DFT results

Tin substituting for gallium (SnGa) (site 1 of 2) in Ga$_{4}$GeN$_{6}$Zn in Cm (on 1 of 12 sublattice sites) was studied in hybrid DFT (HSE06) (remark: doubtful: it includes the strain energy of another functional's geometry), where its substitution energy equals 3.41 eV.
P substituting for S (site 3 of 3) in Hg5ZnS3Se3 in P3m1 (1 in 9) was studied in r2SCAN+SOC (remark: doubtful: it includes the strain energy of another functional's geometry), where its substitution energy equals 1.53 eV.
Within DFT (LDA), iodine substituting for tellurium (ITe) (site 1 of 7) in Bi$_{3}$S$_{2}$Sb$_{3}$Te$_{7}$ in P1 (on 1 of 14 sublattice sites) (remark: doubtful: it includes the strain energy of another functional's geometry) is found to have a substitution energy of -0.29 eV.
Sulfur substituting for nitrogen (SN) (site 1 of 5) in Al$_{5}$AsInN$_{5}$ in P3m1 (on 1 of 15 sublattice sites) was studied in DFT (r2SCAN) (remark: doubtful), where its substitution energy equals 2.00 eV.